Computed values

tetragonal La<sub>6</sub>SnBi in P4/mmm by r²SCAN → La–La nearest-neighbor distance 3.55 Å, d<sub>NN</sub>(La–Sn) 3.55 Å, d<sub>NN</sub>(La–Bi) 3.57 Å
monoclinic Cs<sub>2</sub>Rb<sub>2</sub>IrO<sub>4</sub> in C2/m by r²SCAN → B/G ratio 1.90, longitudinal speed of sound 2.90 km s⁻¹, transverse sound velocity 1.61 km s⁻¹, mean sound velocity v<sub>m</sub> 1.80 km s⁻¹, Θ<sub>D</sub> 188 K, minimum lattice thermal conductivity 0.42 W/(m·K)
trigonal Co<sub>2</sub>Ni<sub>7</sub> in P-31m by r²SCAN → d ln M/d ln V 0.55, bulk modulus B 222 GPa
trigonal Sc<sub>3</sub>Mg<sub>2</sub>In in P-3m1 by r²SCAN → partial DOS of Sc 3d states at E<sub>F</sub> per eV and Sc atom 1.24, partial DOS of In 5s states at E<sub>F</sub> per eV and In atom 0.008, partial DOS of In 5p states at E<sub>F</sub> per eV and In atom 0.20